Calculated properties

Pt₃Pd₅Se₈ (P1) by r2SCAN (remark: doubtful: it includes the strain energy of another functional's geometry) => energy of mixing from PdSe and PtSe in the P42/m structure -2.123 meV/atom